Relaxed structures from a DFT study of an Al vacancy near the interface of Si3N4 on the polar faces of Al0.25Ga0.75N

They can include metastable forms and reference structures, such as a clean host or a free molecule. Learned potentials proposed many of the starting structures, and made any amorphous part.

A periodic cell (Al19Ga55H21N146Si50, charge -3), relaxed in HSE06:
291
Lattice="11.4786 0 0 -0.4415 11.4701 0 -0.3003 -0.2072 23.7841" pbc="T T T"
H 7.336 10.28 0.029
N 10.21 1.195 0.471
N 0.041 6.629 0.516
N 9.175 4.41 0.677
N 6.109 5.006 0.742
N 7.011 1.969 0.79
N 3.864 2.715 0.822
N 0.749 3.525 0.828
N 2.139 8.919 0.823
N 4.319 11.086 0.771
N 3.123 5.819 0.867
N 8.314 7.367 0.941
N 5.252 8.068 0.865
N 10.581 9.678 0.854
N 1.653 0.427 0.951
N 7.49 10.408 1.016
Ga 8.75 2.503 1.265
Al 9.268 10.96 1.345
Ga 6.557 0.266 1.435
Al 0.43 1.695 1.382
Ga 5.702 3.188 1.409
Ga 10.972 4.875 1.407
Ga 1.828 7.045 1.442
Ga 10.162 7.848 1.381
Ga 3.372 0.917 1.47
Ga 7.822 5.571 1.478
Al 4.763 6.285 1.489
Ga 3.905 9.319 1.5
Al 0.868 10.193 1.452
Ga 2.631 4.159 1.55
Ga 6.972 8.609 1.577
N 0.325 1.737 3.283
N 8.799 2.503 3.267
N 10.975 4.836 3.313
N 5.133 6.409 3.25
N 1.543 7.296 3.27
N 10.055 7.844 3.324
N 9.235 10.934 3.252
N 6.543 0.205 3.382
N 3.527 0.916 3.403
N 5.687 3.308 3.36
N 2.538 3.823 3.356
N 7.887 5.509 3.391
N 3.906 9.315 3.422
N 0.864 10.141 3.356
N 6.965 8.658 3.479
Ga 1.697 0.482 3.92
Ga 10.101 1.228 3.95
Ga 7 2.015 3.935
Ga 10.568 9.631 3.927
Ga 3.902 2.765 3.983
Ga 0.837 3.523 3.957
Ga 9.241 4.277 3.959
Al 6.09 5.074 3.951
Ga 0.002 6.609 3.98
Ga 8.303 7.333 3.977
Al 5.216 8.038 3.994
Al 2.127 8.838 3.979
Ga 7.471 10.438 3.977
Ga 4.357 11.111 4.034
N 1.7 0.469 5.912
N 10.099 1.22 5.914
N 6.997 1.952 5.919
N 3.912 2.732 5.946
N 0.77 3.533 5.936
N 9.265 4.29 5.924
N 6.123 5.031 5.863
N 8.329 7.355 5.931
N 5.198 8.128 5.898
N 2.163 8.859 5.908
N 10.54 9.649 5.896
N 7.43 10.457 5.943
N -0.039 6.555 5.957
N 4.379 11.117 6.002
N 2.995 5.839 6.201
Al 6.551 0.209 6.529
Ga 8.768 2.496 6.511
Ga 5.668 3.264 6.521
Ga 2.582 4.062 6.485
Al 11.001 4.802 6.521
Ga 7.874 5.548 6.485
Ga 4.757 6.304 6.477
Al 1.732 7.082 6.489
Ga 10.116 7.861 6.516
Ga 6.966 8.636 6.49
Al 3.894 9.345 6.511
Ga 0.844 10.145 6.531
Ga 9.218 10.91 6.54
Ga 3.465 0.962 6.553
Ga 0.393 1.745 6.553
N 6.54 0.215 8.448
N 10.995 4.791 8.437
N 7.837 5.548 8.441
N 1.685 7.139 8.423
N 3.923 9.325 8.423
N 3.43 0.991 8.54
N 0.413 1.697 8.546
N 8.76 2.499 8.469
N 5.637 3.281 8.504
N 2.604 3.965 8.519
N 4.869 6.323 8.512
N 10.093 7.914 8.481
N 6.947 8.631 8.456
N 0.844 10.205 8.532
N 9.213 10.915 8.507
Ga 9.205 4.31 9.019
Al 6.112 5.035 9.044
Ga 3.022 5.816 8.961
Ga -0.048 6.611 9.023
Ga 8.308 7.358 9.001
Al 5.226 8.083 9.021
Ga 4.311 11.126 9.049
Ga 10.091 1.234 9.101
Ga 6.981 2 9.081
Al 3.898 2.753 9.096
Ga 0.85 3.513 9.124
Ga 2.148 8.867 9.105
Ga 7.429 10.404 9.07
Al 1.721 0.46 9.161
Ga 10.563 9.689 9.17
N 8.34 7.38 10.925
N 5.213 8.095 10.925
N 3.91 2.761 11.012
N 9.194 4.311 10.958
N 6.134 4.997 10.952
N 2.959 5.845 10.998
N -0.03 6.643 10.961
N 7.435 10.408 11.048
N 4.268 11.047 11.007
N 1.696 0.46 11.111
N 10.07 1.295 11.057
N 7.042 1.975 11.068
N 0.812 3.496 11.144
N 2.177 8.817 11.09
N 10.559 9.755 11.213
Ga 10.967 4.865 11.515
Ga 4.768 6.269 11.515
Ga 6.47 0.162 11.579
Al 0.352 1.714 11.646
Al 8.787 2.577 11.569
Ga 5.676 3.231 11.615
Ga 7.86 5.619 11.571
Al 1.672 7.068 11.646
Ga 10.093 7.901 11.594
Ga 6.981 8.594 11.555
Al 3.925 9.267 11.591
Ga 3.492 0.972 11.69
Ga 2.604 4.074 11.742
Ga 9.135 11.024 11.731
Ga 0.942 10.12 11.855
H 0.219 1.506 13.227
H 3.813 1.144 13.297
N 6.092 0.001 13.415
N 8.938 2.945 13.382
N 4.998 6.104 13.437
N 10.789 5.201 13.453
N 8.072 5.768 13.497
N 1.384 7.155 13.539
N 9.981 7.815 13.495
N 6.972 8.275 13.451
N 2.94 4.278 13.643
N 4.049 8.685 13.556
N 5.564 3.141 13.727
N 9.009 0.008 13.813
N 1.567 9.83 13.822
H -0.023 4.537 13.867
Si 9.149 4.565 13.922
H 4.258 9.617 13.945
H 6.532 3.391 13.952
Si 8.387 7.409 14.001
Si 5.479 7.608 14.026
Si -0.223 6.841 14.103
Si 4.538 4.654 14.193
H 0.441 2.647 14.29
Si 2.374 8.343 14.304
Si 5.568 1.34 14.414
H 9.307 10.985 14.357
Si 6.944 11.197 14.484
Si 8.825 1.724 14.56
N 0.548 3.383 14.999
N 7.238 1.392 15.131
Si 2.167 3.907 15.106
Si 0.891 10.599 15.113
N 1.516 0.802 15.373
N 10.667 10.65 15.535
N 9.198 4.316 15.591
N 3.356 2.741 15.691
N 5.678 7.655 15.743
N 8.454 7.856 15.712
N 4.643 0.465 15.759
N 10.091 1.837 15.76
N 6.577 10.182 15.783
N 4.684 4.838 15.93
N -0.396 6.793 15.859
Si 10.611 3.457 16.014
N 2.795 8.045 16
Si -0.107 0.809 16.132
Si 3.014 1.181 16.133
H 9.045 5.108 16.198
N 1.933 5.255 16.239
Si 7.023 8.592 16.284
Si 9.799 7.585 16.745
Si 4.362 7.93 16.735
Si 4.519 3.347 16.82
N 1.277 10.024 16.752
Si 5.258 10.871 16.77
H 6.395 2.052 16.901
Si 3.427 5.398 17.043
Si 0.481 5.754 16.998
Si -0.372 10.205 17.156
Si 2.501 9.157 17.445
N 4.232 9.576 17.364
N 11.062 4.214 17.453
N 5.673 2.361 17.554
H 6.818 6.059 17.681
N 2.575 1.362 17.773
N 10.289 8.92 17.784
N -0.151 0.322 17.856
N 9.402 6.434 17.938
N 4.045 6.704 17.939
N 6.826 0.13 18.023
N 3.483 4.007 18.039
N 7.07 8.778 17.998
H 2.029 0.624 18.188
N 0.6 6.753 18.426
H 8.71 2.152 18.596
Si 7.929 5.998 18.646
Si 7.353 10.372 18.726
Si 2.676 2.73 18.789
Si 10.057 3.896 18.895
Si 5.871 1.295 19
N 9.652 2.216 18.965
N 8.353 4.433 19.183
Si 10.57 6.518 19.228
N 2.104 8.845 19.177
Si 10.364 0.693 19.285
N 8.967 10.683 19.34
Si 10.095 9.303 19.487
Si 6.499 8.133 19.569
Si 4.273 6.278 19.664
N 4.968 -0.07 19.79
N 1.315 3.033 19.821
Si 1.597 7.264 19.786
N 3.854 2.276 19.927
N 10.936 4.978 19.911
N 5.422 4.904 19.991
N 2.562 5.862 20.109
N 7.495 6.865 20.089
N 4.891 7.929 20.107
N 6.406 2.488 20.2
N 9.886 7.779 20.16
N 6.635 9.762 20.163
N 2.134 0.326 20.344
Si 7.111 4.057 20.293
N -0.031 9.898 20.419
Si 1.717 10.068 20.419
Si 1.122 4.656 20.473
Si 3.77 0.727 20.65
Si 4.899 3.369 20.599
Si 4.777 9.751 20.651
Si 1.127 1.604 20.913
H -0.386 10.713 20.937
N 10.99 0.933 20.993
Si 8.691 7.368 21.324
H 0.143 8.211 21.333
N 0.686 7.352 21.374
N 3.137 9.9 21.505
Si 7.255 10.101 21.771
N 8.373 0.28 22.021
N 7.35 4.319 22.015
N 8.194 8.749 22.148
N 4.506 3.641 22.238
N 0.761 4.824 22.166
N 9.541 6.023 22.189
N 5.523 10.161 22.236
N 4.069 0.946 22.313
H 7.582 0.81 22.403
Si 9.811 1.257 22.41
N 1.676 2.303 22.383
N 10.106 3.031 22.367
H 5.47 6.118 22.362
Si -0.168 6.235 22.519
Si 8.956 4.398 22.7
Si 5.762 4.74 22.801
Si 4.053 10.841 22.822
Si 3.429 2.417 22.912
Si 0.376 3.351 22.913
H 4.98 7.947 23.635
H 1.918 8.711 23.591
H 10.25 9.448 23.618
H 7.951 7.301 23.718

A periodic cell (Al19Ga55H21N146Si50, charge -2, net moment 1 μB), relaxed in HSE06:
291
Lattice="11.4786 0 0 -0.4415 11.4701 0 -0.3003 -0.2072 23.7841" pbc="T T T"
H 7.334 10.322 0.025
N 10.196 1.173 0.456
N 0.035 6.636 0.527
N 9.161 4.416 0.671
N 3.184 6.059 0.689
N 7.032 1.983 0.819
N 3.945 2.63 0.846
N 0.598 3.469 0.82
N 6.1 5.022 0.764
N 10.573 9.678 0.845
N 4.319 11.058 0.77
N 8.317 7.371 0.931
N 5.281 8.056 0.917
N 2.121 8.919 0.852
N 1.646 0.419 0.979
N 7.489 10.424 1.015
Ga 8.778 2.499 1.232
Al 0.433 1.715 1.348
Ga 10.153 7.851 1.338
Al 9.268 10.979 1.321
Ga 6.542 0.283 1.41
Ga 3.371 0.947 1.446
Ga 5.666 3.167 1.394
Ga 10.98 4.839 1.392
Ga 7.839 5.563 1.44
Al 4.81 6.271 1.45
Ga 1.777 7.054 1.364
Al 0.85 10.205 1.437
Ga 7.01 8.641 1.55
Ga 3.909 9.323 1.489
N 9.239 10.941 3.245
N 0.366 1.75 3.282
N 8.813 2.516 3.261
N 10.963 4.858 3.313
N 1.714 7.139 3.342
N 10.107 7.847 3.303
N 0.868 10.08 3.347
N 6.539 0.201 3.372
N 3.506 0.945 3.405
N 5.696 3.319 3.368
N 7.84 5.548 3.372
N 4.879 6.34 3.351
N 3.909 9.316 3.424
N 2.599 4.059 3.541
N 6.965 8.62 3.461
Ga 1.699 0.462 3.904
Ga 10.12 1.251 3.939
Ga 7.013 2.016 3.911
Ga 3.894 2.786 3.927
Ga 0.86 3.539 3.891
Ga 9.223 4.286 3.944
Ga 3.045 5.806 3.93
Ga 10.556 9.651 3.929
Al 6.104 5.044 3.969
Ga -0.028 6.601 3.984
Ga 8.34 7.338 3.973
Al 5.23 8.081 4.006
Al 2.148 8.859 3.989
Ga 7.467 10.442 3.964
Ga 4.353 11.147 4.027
N 1.703 0.461 5.899
N 10.105 1.224 5.903
N 7.005 1.954 5.904
N 3.924 2.734 5.937
N 0.764 3.54 5.924
N 9.257 4.303 5.908
N 6.116 5.047 5.865
N 3.017 5.879 5.941
N -0.02 6.563 5.948
N 8.345 7.36 5.92
N 5.208 8.129 5.895
N 2.171 8.855 5.902
N 10.543 9.651 5.89
N 7.434 10.455 5.927
N 4.383 11.12 5.992
Ga 2.577 4.041 6.448
Al 6.558 0.214 6.522
Ga 3.467 0.968 6.544
Ga 0.397 1.748 6.539
Ga 8.773 2.499 6.502
Ga 5.675 3.252 6.515
Al 10.996 4.796 6.512
Ga 7.882 5.555 6.49
Ga 4.792 6.325 6.527
Al 1.726 7.105 6.508
Ga 10.123 7.872 6.526
Ga 6.986 8.646 6.496
Al 3.905 9.362 6.514
Ga 0.842 10.153 6.536
Ga 9.221 10.919 6.537
N 6.545 0.215 8.437
N 10.995 4.795 8.422
N 7.835 5.554 8.436
N 1.724 7.105 8.401
N 3.929 9.325 8.415
N 3.431 0.995 8.526
N 0.423 1.698 8.531
N 8.766 2.502 8.457
N 5.645 3.285 8.493
N 2.618 4.005 8.465
N 4.843 6.318 8.494
N 10.109 7.912 8.478
N 6.952 8.627 8.451
N 0.852 10.191 8.522
N 9.218 10.914 8.499
Ga 9.207 4.31 9.019
Al 6.116 5.03 9.047
Ga -0.038 6.603 9.023
Ga 8.318 7.359 9.009
Al 5.23 8.09 9.028
Ga 10.097 1.237 9.098
Ga 6.988 2 9.08
Al 3.902 2.76 9.076
Ga 0.857 3.517 9.104
Ga 3.026 5.807 9.066
Ga 2.159 8.861 9.107
Ga 7.433 10.408 9.077
Ga 4.316 11.134 9.051
Al 1.725 0.455 9.155
Ga 10.566 9.693 9.181
N 6.134 4.999 10.946
N 8.345 7.38 10.923
N 5.215 8.087 10.919
N 10.071 1.294 11.049
N 3.906 2.765 10.99
N 9.199 4.312 10.95
N 2.966 5.842 11.028
N -0.018 6.641 10.952
N 7.434 10.409 11.048
N 4.271 11.045 11
N 1.692 0.45 11.087
N 7.042 1.978 11.06
N 0.823 3.497 11.118
N 2.182 8.808 11.081
N 10.561 9.753 11.211
Ga 10.973 4.862 11.516
Ga 4.783 6.27 11.546
Ga 6.469 0.166 11.586
Al 0.358 1.711 11.631
Al 8.789 2.577 11.569
Ga 5.671 3.226 11.615
Ga 7.866 5.617 11.576
Ga 10.099 7.899 11.6
Ga 6.986 8.594 11.561
Al 3.929 9.266 11.597
Ga 3.481 0.968 11.688
Al 1.671 7.07 11.668
Ga 9.135 11.027 11.744
Ga 2.606 4.058 11.765
Ga 0.946 10.118 11.861
H 0.241 1.514 13.211
H 3.723 1.123 13.275
N 6.095 0.021 13.421
N 8.943 2.943 13.377
N 10.796 5.195 13.448
N 5.006 6.101 13.448
N 6.975 8.27 13.449
N 8.077 5.763 13.494
N 1.385 7.153 13.543
N 9.984 7.808 13.494
N 2.943 4.279 13.648
N 4.052 8.685 13.552
N 5.567 3.137 13.726
N 9.017 0.003 13.806
N 1.569 9.828 13.814
H 6.536 3.392 13.94
H -0.02 4.53 13.872
Si 9.154 4.561 13.924
H 4.258 9.616 13.947
Si 8.389 7.405 14.007
Si 5.483 7.61 14.037
Si -0.221 6.835 14.111
Si 4.542 4.65 14.206
H 0.448 2.644 14.298
Si 2.377 8.342 14.312
Si 5.603 1.351 14.449
H 9.314 10.982 14.358
Si 6.952 11.196 14.488
Si 8.84 1.724 14.561
N 0.551 3.386 15
N 7.26 1.392 15.141
Si 2.169 3.907 15.116
Si 0.893 10.598 15.111
N 1.522 0.799 15.37
N 10.67 10.648 15.529
N 9.204 4.311 15.59
N 3.363 2.743 15.692
N 5.681 7.657 15.747
N 8.455 7.852 15.713
N 4.654 0.474 15.762
N 10.103 1.834 15.754
N 6.582 10.183 15.785
N 4.687 4.839 15.936
N -0.397 6.784 15.861
Si 10.616 3.453 16.022
N 2.799 8.041 15.999
Si -0.099 0.804 16.135
Si 3.018 1.183 16.135
H 9.041 5.098 16.202
N 1.934 5.256 16.241
Si 7.026 8.593 16.29
Si 4.364 7.929 16.742
N 1.276 10.014 16.744
Si 4.522 3.349 16.831
Si 9.798 7.578 16.75
Si 5.263 10.872 16.782
H 6.417 2.072 16.933
Si 0.481 5.747 17.005
Si 3.425 5.398 17.05
Si -0.373 10.198 17.152
Si 2.5 9.156 17.449
N 4.23 9.576 17.362
N 11.065 4.209 17.461
N 5.676 2.37 17.568
H 6.817 6.047 17.687
N 2.571 1.363 17.771
N 10.288 8.914 17.783
N -0.148 0.314 17.854
N 9.401 6.425 17.941
N 4.044 6.703 17.944
N 6.813 0.131 18.034
N 3.479 4.007 18.043
N 7.068 8.777 18
H 2.024 0.625 18.186
N 0.599 6.751 18.428
H 8.682 2.154 18.686
Si 7.929 5.989 18.652
Si 7.348 10.374 18.731
Si 2.683 2.725 18.796
Si 10.057 3.889 18.906
Si 5.843 1.298 19.02
N 9.656 2.21 18.957
N 8.353 4.428 19.201
Si 10.571 6.511 19.232
N 2.103 8.842 19.178
Si 10.366 0.688 19.284
N 8.967 10.679 19.337
Si 10.094 9.299 19.486
Si 6.495 8.127 19.567
Si 4.269 6.269 19.673
N 4.958 -0.094 19.799
N 1.338 3.026 19.845
Si 1.597 7.26 19.788
N 3.895 2.252 19.896
N 10.942 4.974 19.916
N 5.413 4.894 20.01
N 2.56 5.859 20.118
N 7.491 6.861 20.091
N 4.888 7.92 20.11
N 6.413 2.481 20.225
N 9.883 7.774 20.161
N 6.634 9.751 20.165
N 2.131 0.322 20.346
Si 7.1 4.057 20.304
N -0.034 9.89 20.424
Si 1.714 10.064 20.423
Si 1.126 4.646 20.49
Si 4.898 3.355 20.626
Si 3.766 0.719 20.653
Si 4.768 9.735 20.657
Si 1.129 1.596 20.938
H -0.389 10.71 20.936
N 10.99 0.923 20.993
Si 8.687 7.364 21.324
H 0.136 8.206 21.336
N 0.682 7.347 21.381
N 3.126 9.878 21.518
Si 7.248 10.089 21.768
N 8.361 0.267 21.999
N 7.325 4.341 22.029
N 0.75 4.81 22.181
N 9.536 6.022 22.2
N 8.187 8.736 22.165
N 5.518 10.142 22.244
H 7.555 0.822 22.305
N 4.062 0.94 22.307
N 10.049 3.024 22.318
N 4.49 3.637 22.258
Si 9.791 1.264 22.384
N 1.67 2.285 22.413
H 5.431 6.131 22.389
Si -0.176 6.222 22.502
Si 8.943 4.382 22.687
Si 5.738 4.745 22.801
Si 4.045 10.838 22.814
Si 3.426 2.407 22.981
Si 0.378 3.337 22.953
H 1.89 8.709 23.617
H 10.24 9.462 23.607
H 7.962 7.32 23.706
H 5.011 7.906 23.684
